According to r²SCAN+rVV10 with HSE06 band edges, interstitial Li in LaPS4 (I41/acd) (in the growth that favours it most) (remark: further charges may be stable) has a formation energy with Fermi level in mid gap of 0.26 eV.
At the r²SCAN with HSE06 band edges level, a substitutional Sm impurity at the Cu site in 2H-CuScO2 (at the chemical potential limit most favorable to the defect) shows a formation energy with Fermi level in mid gap of 4.26 eV.
According to r2SCAN, the (0001) surface of Zr6PtSb2 (P-62m) (ending in Zr3Sb2 over Zr3Pt and, on the other side, ending in Zr3Pt over Zr3Sb2) has a mean surface energy of 1.78 J/m² and a mean tensile surface stress averaged over directions of 1.4 N/m.
At the r2SCAN level, Cr and Cu on each other's sites in CuCrSe2 (R3m) (charge: 0) (remark: ends as another defect, in which an exchanged atom lies far from the site that it was given) shows an energy to exchange two nearby atoms of 1.38 eV.
According to r2SCAN, the random-alloy phase of SrZr<sub>x</sub>Sn<sub>1−x</sub>O<sub>3</sub> (x = 0.125) (I4/mcm, #140) (remark: The cell didn't keep the structure that is given, since the atoms of one kind of site moved 0.38 Å together and its atoms lie 0.29 Å (rms) from their sites, so its values are those of a distorted form) has a mean lengths of the given structures bonds (Zr–O) of 2.08 Å and a mean lengths of the given structures bonds (Sn–O) of 2.06 Å.
At the r2SCAN level, the (112) surface plane of tetragonal Ca5 Si3 (I4/mcm, #140) (Ca-terminated, with 2 Ca beneath) shows a work function of 2.64 eV.
At the HSE06 level, the (100) surface of AuGeP (C2) (ending in P over Ge, from the bulk band edges) shows an ionization potential of 5.21 eV.
At the r²SCAN with HSE06 band edges level, a Be-for-B substitution (Be<sub>B</sub>) in monoclinic B3 O9 Rb1 Zn4 (P2/c, #13) (site 2f at 0.5 0.65 0.25) (remark: further charges may be stable) shows an emission width at 300 K (electron capture at charge 0) of 0.66 eV.
At the HSE06 level, interstitial Rh (Rh<sub>i</sub>) in trigonal F1 Rh1 S1 (P3m1, #156) shows a transition level above valence band (0/-1) of 1.69 eV and a transition level below conduction band (0/-1) of 0.36 eV.
According to DD-RSH-CAM, a Fe-for-Y substitution (Fe<sub>Y</sub>) in orthorhombic Ag1 Ba1 Se3 Y1 (Cmcm, #63) has a transition level above valence band (0/-1) of 0.57 eV and a transition level below conduction band (0/-1) of 1.82 eV.
At the r²SCAN+U level, the (100) surface plane of double perovskite barium manganese tungstate (O-terminated, with 2 Ba beneath, from the bulk band edges) shows an ionization potential of 3.24 eV.
According to r²SCAN+rVV10, triclinic P1 S2 Se2 Y1 (P-1, #2) has a layer thickness between outermost nuclei of 5.57 Å, a layer spacing in the crystal of 7.05 Å and a shortest contact between layers of 3.65 Å.
According to r²SCAN+rVV10, the (10-1) surface of AgOCN (P21/m) (ending in O over C) has a surface energy of 0.22 J/m².
According to HSE06, a Sr-for-Cs substitution (Sr<sub>Cs</sub>) in tetragonal Cs1 Na1 Te1 (P4/nmm, #129) has a transition level above valence band (+1/0) of 2.84 eV and a transition level below conduction band (+1/0) of 0.06 eV.
At the r2SCAN level, the (10-11) surface plane of hexagonal Gd1 Tl1 Zn1 (P6<sub>3</sub>/mmc, #194) (terminated by half a layer of Zn, with Tl beneath) shows a work function of 3.92 eV.
According to r2SCAN, a neutral Ni vacancy defect (Vac<sub>Ni</sub>) in cubic Ce1 Mg1 Ni4 (F-43m, #216) (Ni-rich) has a defect formation energy of 1.81 eV.
According to r²SCAN+rVV10 with HSE06 band edges, a N-for-S substitution (N<sub>S</sub>) in monoclinic Cs3 Pm1 Pr2 S6 (C2/m, #12) (site 8j at 0.23 0.34 0.69) (remark: further charges may be stable) has a zero phonon line (electron capture at charge 0) of 2.03 eV, a relaxation energy (electron capture at charge 0) of 0.80 eV, a mean phonon energy (electron capture at charge 0) of 24 meV, a lower bound on the Huang Rhys factor (electron capture at charge 0) of 32.8, a classical barrier to nonradiative capture (electron capture at charge 0) of 0.47 eV and an emission peak if radiative (electron capture at charge 0) of 1.23 eV.
At the HSE06 on a learned potential's paths level, Sr vacancy (Vac<sub>Sr</sub>) diffusion in monoclinic Co1 O6 Sb1 Sr2 (C2/m, #12) (ion charge: 2, path: the easiest) shows a migration barrier of 2.73 eV.
According to r2SCAN, the (010) surface plane of fergusonite lutetium orthoniobate (terminated by 2 O, with Lu beneath) has an outer atoms move out from slab middle (O) of -0.03 Å.
According to r2SCAN, the (001) surface plane of monoclinic Hf5 N6 Ti1 (C2/m, #12) (terminated by half a layer of Hf<sub>2</sub>Ti, with 3 N beneath) has a work function of 4.05 eV.
At the r²SCAN with HSE06 band edges level, a Pb vacancy defect (Vac<sub>Pb</sub>) in orthorhombic Li14 O14 Pb3 Rb2 (Immm, #71) (site 4i at 0 0 0.23, in the growth that favours it most) shows a formation energy with Fermi level at valence band top (charge +3) of 3.09 eV, a formation energy with Fermi level at valence band top (charge +2) of 3.16 eV, a formation energy with Fermi level at valence band top (charge +1) of 4.14 eV, a formation energy with Fermi level at valence band top (charge 0) of 5.49 eV, a formation energy with Fermi level at valence band top (charge -1) of 7.39 eV and a formation energy with Fermi level at valence band top (charge -2) of 9.54 eV.
According to r²SCAN with HSE06 band edges, a Ge-on-Ca antisite defect (Ge<sub>Ca</sub>) in tetragonal Ca2 Ge7 O16 (P-4b2, #117) (remark: further charges may be stable) has a zero phonon line (electron capture at charge +1) of 2.89 eV, a relaxation energy (electron capture at charge +1) of 1.23 eV, a mean phonon energy (electron capture at charge +1) of 59 meV, a classical barrier to nonradiative capture (electron capture at charge +1) of 0.56 eV, an emission peak if radiative (electron capture at charge +1) of 1.66 eV and an emission width at 300 K (electron capture at charge +1) of 0.70 eV.
At the r2SCAN level, the (001) surface of La4Ni3O10 (I4/mmm) (ending in O over La, NiO2 and LaO) shows a work function of 3.13 eV.
According to HSE06, an As vacancy defect (Vac<sub>As</sub>) in monoclinic Al2 As4 Sr3 (C2/c, #15) (site 8f at 0.16 0.08 0.57) (remark: further charges may be stable) has a transition level above valence band (+3/+2) of 0.08 eV, a transition level below conduction band (+3/+2) of 1.70 eV, a transition level above valence band (+2/+1) of 0.16 eV, a transition level below conduction band (+2/+1) of 1.62 eV, a transition level above valence band (+1/0) of 1.15 eV and a transition level below conduction band (+1/0) of 0.62 eV.